Compound, Case, Functional, Remark, s-orbital spin population in the atom's PAW sphere [electrons], n_p↑ − n_p↓ within the atomic PAW sphere [electrons]
InGaZnO4 in a low-density amorphous state at 5.53 g/cm³, "O atom (neighbours In at 2.06 Å (which has 5 O), In at 2.08 Å (5 O), In at 2.11 Å (5 O); 2.65 Å from the defect) at interstitial H (charge 0; as H on metal; nearest metals In at 2.1 Å, In at 2.7 Å, In at 2.8 Å, Zn at 3.0 Å and In at 3.4 Å)", r²SCAN, a learned potential made the glass; this form is never the stable one in HSE06, 0.001, 0.022